When LaTaN3 [P2_1/c] is calculated with G0W0@r²SCAN (with r²SCAN's spin-orbit coupling added), the calculated lowest direct G₀W₀ quasiparticle gap including SOC is 1.41 eV and the calculated difference between the direct and fundamental band gaps (G0W0+SOC) is 0.18 eV.

When Sc7Pt2S2 [C2/m] is calculated with hybrid DFT (HSE06), the calculated E_gap is 0.00 eV.

We ran DFT (r2SCAN) on Ca4MgAu [F-43m] and found that its net magnetization is 0.00 μ_B/atom.

We ran DFT (r2SCAN) on the (110) surface of Ti3MoRe2 [Cmmm] and found that its γ_surf is 2.64 J m⁻².

When Y3Ni6Ge2 [Im-3m] is calculated with DFT (r2SCAN), the r.m.s. velocity on the Fermi surface is 2.10 10⁵ m/s, the a-axis plasma frequency is 1.34 eV, the plasma energy along the b direction is 1.34 eV and the c-axis plasma energy ħω_p is 1.34 eV.

When Sr2CaRh [Cmcm] is calculated with DFT (r2SCAN), the net magnetization is 0.00 μ_B/atom.

When the (210) Nb5As4 surface [I4/m] is calculated with DFT (r2SCAN), the γ_surf is 1.18 J m⁻².

When the (110) MgCdSeS surface [Pca2_1] is calculated with DFT (r2SCAN), the γ_surf is 0.48 J m⁻².